Crystal	Symmetry	Case	Theory	Remark	Result
K2CdAsH	P2_1/m, no. 11	point defect v_H^{×}, supercell of 30 atoms	HSE06	-	mean outward shift of the defect site's first shell of neighbours -0.007 Å; largest shift of a host atom 0.067 Å
ScPd14Ag	P4/mmm, no. 123	point defect v_Pd^{×} (site 5 of 5), 32-atom host supercell, chemical potentials taken from the elemental phases	r2SCAN+D3(BJ)	-	defect formation energy 1.51 eV
YPd3Au4	Immm, no. 71	(100) slab, 4.0 Å thick film	r2SCAN	-	work function 4.46 eV
La9Ga4	I4/m	(101) surface, 9.3 Å film	r2SCAN	-	work function 2.49 eV
Y8BTe4S3	R-3m, no. 166	point defect v_Y^{×} (3-fold site), 32-atom host supercell, chemical potentials taken from the elemental phases	PET-OMAD-S (machine-learned potential)	-	defect formation energy 1.93 eV
Hf5CrN6	P2/m, no. 10	point defect v_Hf^{×} (site 1 of 3), supercell of 24 atoms	HISS	-	net spin moment of the cell 4.575 μB; largest spin moment on one atom 2.466 μB
Sc5PtPd2	Fmmm, no. 69	point defect Pd_Pt^{×}, supercell of 32 atoms	HSE06	-	density of states within about 0.4 eV of the Fermi level 0.785 states/eV per atom
Nb3Rh	P4/mmm, no. 123	point defect W_Nb (next to 8 Nb), 1 in every 24 substituted	r2SCAN	-	density of states within about 0.4 eV of the Fermi level 0.847 states/eV per atom
MgZn6O7	R3m, no. 160	point defect H_i^{×}, 42-atom host supercell, chemical potentials taken from the elemental phases	SevenNet-l3i5 (machine-learned potential)	-	defect formation energy 0.89 eV
CoSe2	P-3m1, no. 164	two-dimensional (2D) nanosheet, 1 layer thick	LDA	-	work function 5.52 eV
TaTe2H	R3m, no. 160	-	r2SCAN+D3(BJ)	-	lattice constant a 3.589 Å; lattice constant c 21.97 Å
Ga7P3As2Sb2	Cm, no. 8	point defect Sb_P^{×} (site 2 of 3), 42-atom host supercell, chemical potentials taken from the elemental phases	HSE06	doubtful: it includes the strain energy of another functional's geometry	defect formation energy 0.50 eV
SrSiAs2	I-42d, no. 122	(110) slab, 5.0 Å thick film	PBEsol	-	electron affinity 3.32 eV
K2SnSe3	P-1, no. 2	point defect Se_i^{×}, supercell of 36 atoms	HSE06	-	calculated widest gap near the Fermi level 2.317 eV; calculated gap between filled and empty levels 2.317 eV
Ba2MgBi2	Ibam, no. 72	-	HSE06	-	volume 39.6 Å³ per atom
TlSe-type KInS2	I4/mcm	Si substituting for In, 1 in 8	PBEsol+D3(BJ)	-	calculated widest gap near the Fermi level 2.010 eV; calculated gap between filled and empty levels 0.000 eV
FrMnBr3	P6_3/mmc, no. 194	(10-10) slab, 19.8 Å thick film	r2SCAN+rVV10	not the ground state; doubtful: it includes the strain energy of another functional's geometry	surface energy 0.18 J/m²
A15 Nb3Al	-	point defect Pt_Al, Pt doping level: 25%	WC	-	density of states within about 0.4 eV of the Fermi level 1.054 states/eV per atom
NiSeS	R-3m, no. 166	-	rVV10	-	density of states within about 0.2 eV of the Fermi level 0.492 states/eV per atom; shear modulus (Hill average) 21.23 GPa; Young's modulus (Hill average) 57.39 GPa; elastic constant C11 135.8 GPa; elastic constant C12 72.61 GPa; elastic constant C13 45.46 GPa
AgSn2TeSe3	R-3m, no. 166	point defect Sn_Te^{×}, supercell of 28 atoms	optB88-vdW	-	density of states within about 0.4 eV of the Fermi level 0.339 states/eV per atom
CaSn2Se3	C2/m, no. 12	(010) slab, 19.0 Å thick film	r2SCAN+rVV10	-	ionization potential 4.99 eV
MgPt6Bi	P4/mmm, no. 123	point defect Mg_i^{×}, 32-atom host supercell, chemical potentials taken from the elemental phases	r2SCAN	-	defect formation energy 2.43 eV
AuAg2S2	I4/mmm, no. 139	(101) slab, 7.2 Å thick film	r2SCAN+SOC	-	work function 5.62 eV
La2RhIn8	Cmmm, no. 65	point defect Pb_In (site 1 of 3), 1 in every 24 substituted	r2SCAN	-	lattice constant a 6.686 Å; lattice constant b 6.712 Å; lattice constant c 12.41 Å; mean distance from the doped site to its 12 nearest neighbours 3.396 Å; change in volume per atom 0.466 %